## amorphous Si3N4 with 4.3×10¹⁴ cm⁻² NH2 and 4.3×10¹⁴ cm⁻² NH, reaction AcOH → OAc* + H* (by O-H scission, opening one of the surface's Si-N bonds; AcOH = acetic acid), 1.16 nm² cell
r2SCAN+rVV10 results
remark: not checked against measurements; its edge-sharing tetrahedra may be unusually reactive; one patch of a glass that a learned potential made; the slab has a lower form
reaction energy to the adsorbed products, relative to the separated reactants: -1.29 eV

## a-In–Ga–Zn–O with cation ratio In:Ga:Zn = 5:1:3, O atom (bonded to 3 In and 1 Zn; 2.46 Å from the defect) at an O vacancy (charge +2; the missing O was bonded to 4 In; nearest metals In at 2.2 Å, In at 2.4 Å, In at 2.4 Å, In at 2.4 Å and Zn at 3.6 Å)
LAK on r2SCAN geometries results
remark: such values missed their lab check; a learned potential made the glass; the sign means little, as η is near 1
¹⁷O QCC (C_Q): -2.70 MHz

## gaseous RuBr, name: ruthenium monobromide
ωB97X-D3(BJ) results
zero-point energy E_ZP: 0.016 eV
harmonic wavenumber (ω_e): 264 cm-1

## clean Ru(0001), reaction [C4H7O]* + MoCl5 → Cl* + [C4H7O]MoCl4* at a full inhibitor layer of butanal (bound by butanal → C4H7O* + ½ H2; 3.8 per nm²), 1.57 nm² cell, gas at 10 Pa
transition-state theory on optB88-vdW//r2SCAN+rVV10 results
remark: not checked against measurements; from a constrained structure, not a true saddle; the rate leaves out the wait in a deeper state, so may be far too fast; the top may be a constrained point on the way into the layer; with estimated vibrations
log10 of the backward rate constant (s⁻¹) at 400 °C: -1.5
lg of the reactive collision probability at the surface at 400 °C: 0.0

## the aqueous cleavage of the Ti-N bond of Ti(OOH)(OH)2-NHTi(OH)3 (a cluster model of titanium nitride in peroxide) by HF with H3O⁺, 3 further explicit waters, etchant at 1 mol/L, its parts already together, a path on which the metal first binds the new group
r2SCAN-D4/SMD//B3LYP-D4 results
remark: this method missed its lab check; the change with temperature is unreliable; rough, as its top isn't a saddle; the metal has fewer neighbors than in many solids, so may react far more easily than its film; the metal may hold too few waters; ωB97M-V's barriers on metals are below measured ones; forms with a further bridge, which can be much lower, were left out
log10(k_Eyring/s⁻¹) per bond at 80 °C with 1 mol/L pre-associated etchant: 9.8

## Zr-substituted Pca2₁ HfO2, 75% of cation sites, stress-free, one quasi-random Zr24Hf8O64 cell, uniform polarization reversal with oxygen crossing the cation planes, through Pbcm
DFT (r2SCAN) results
remark: the same calculation in r2SCAN+rVV10 missed its lab check; real films switch at far lower fields
ideal coercive field from the steepest point of the switching energy profile, forward: 15.4 MV/cm
theoretical intrinsic coercivity from the steepest slope of the polarization-reversal path, backward: 15.5 MV/cm

## a-In–Ga–Zn–O with cation ratio In:Ga:Zn = 4:2:3, In atom (bonded to 6 O at 2.10 to 2.29 Å), defect-free, quenched sample 5
HSE06 on r2SCAN geometries results
remark: such values missed their lab check, which had only other elements; a learned potential made the glass
¹¹⁵In NMR quadrupolar coupling parameter C_Q: -166 MHz

## silanol-terminated SiO2 (α-cristobalite, (101) face) with 4.9 single ≡Si–OH sites per nm², Si atom (in SiH2; bonded to 2 H, and to O and Si of the surface) of reacted SiH2 (turned into H3OSi (with OH from the slab, on Si)), coverage 0.61 per nm²
PBEsol ΔSCF on r2SCAN+rVV10 geometries results
remark: its lab check passed, but had no case like this; other products may be lower
Si 2p3/2 core-electron binding energy (CEBE) from the adsorbate-free substrate's vacuum level on a scale anchored to one measured line: 106.73 eV
ΔE_B(Si 2p3/2) relative to the substrate line: -1.67 eV

## bixbyite In2O3 in Ia-3, Ga on In's site, on the In site with 6 O neighbours at a mean 2.18 Å, net spin 1 μB at charge +1 and 0 μB at charge 0
hybrid DFT (HSE06) results
remark: the host itself traps this carrier about as well
(+1/0) CTL above the VBM: 0.24 eV
(+1/0) CTL below the CBM: 2.36 eV

## the reaction COH* → CO* + H* on Ni(111)
harmonic transition-state theory on optB88-vdW//rev-vdW-DF2 results
remark: the same calculation in rev-vdW-DF2 missed its lab check on barriers
log10 of the rate constant of the forward reaction in s⁻¹ at 200 °C: 4.0
log10 of the rate constant of the forward reaction in s⁻¹ at 300 °C: 5.5
log10 of the rate constant of the forward reaction in s⁻¹ at 400 °C: 6.6
log10 of the reverse reaction rate per site in s⁻¹ at unit coverages and 300 °C: -4.1

## an adlayer of CH3 on Si-terminated tetragonal WSi2(112), 1.24 nm² cell
rev-vdW-DF2 results
remark: not checked against measurements; the surface itself rearranges; at best metastable in rev-vdW-DF2
average adsorption energy per adsorbate at a coverage of 11.3 nm⁻² (negative if bound): -1.81 eV

## vacant O site near the boundary between non-crystalline Al2O3 and non-crystalline InGa3Zn2O8, 1.2 Å into the amorphous Al2O3 from interface 2, at a site bonded to 3 Al
hybrid DFT (HSE06) results
remark: one site in one model; one charge is only metastable; a nearby site is lower; a lower state of another sort isn't counted; not converged with the cell's size; a lower structure may be missing; this method missed its lab check; includes rebonding
mass-weighted distortion ΔQ (+2/0): 14.6 amu^½ Å

## isolated neutral Be–Rh diatomic system, lowest electronic state found, the interaction energy over the bare nuclei's repulsion
scalar-relativistic r2SCAN results
remark: not checked against measurements
interatomic screening function at 0.125 Å separation: 0.401
interatomic screening function at 0.15 Å separation: 0.348
interatomic screening function at 0.2 Å separation: 0.273
interatomic screening function at 0.25 Å separation: 0.221
interatomic screening function at 0.3 Å separation: 0.177
interatomic screening function at 0.35 Å separation: 0.141

## single Cl-for-O substitution in a low-density model of amorphous InGaZnO4 at 4.75 g/cm³, at an O site originally bonded to Ga at 1.88 Å, Zn at 2.01 Å, In at 2.26 Å, In at 2.45 Å
DD-PBE0 results
remark: a learned potential made the glass; not checked against measurements; one site in one model
O vacancy filling energy relative to ½Cl2 (q = 0 empty, q = +1 filled, E_F at the CBM, negative if exothermic): -1.61 eV
O vacancy filling energy relative to ½Cl2 (q = +2 empty, q = +1 filled, E_F at the CBM, negative if exothermic): -3.02 eV

## one HF molecule on free-standing graphene with a six-atom hole (one ring) whose 6 rim atoms are replaced by N
rev-vdW-DF2 on r2SCAN+rVV10 geometries results
remark: r2SCAN+rVV10 missed its lab check on the few such cases measured; partly strain, at r2SCAN+rVV10's lattice constant
permeation barrier from the physisorbed state: 0.44 eV

## H-terminated Si0.5Ge0.5(100)-(2×1) (one H per dimer atom), Cl atom (in Cl2Si; bonded to Si; one of 2 alike) of reacted SiCl2 (inserted into a surface Ge-Si bond), coverage 0.82 per nm²
r2SCAN+rVV10 results
remark: one random arrangement of the alloy; other products may be lower
bond length d(Cl-Si): 2.07 Å
height along the surface normal, measured from the adsorbate-free slab's topmost heavy atom: 2.8 Å